Simulation summary

We ran LAK on ZrGeO₄ (space group P4/nbm) and found that its CBM effective mass is 1.30 m0.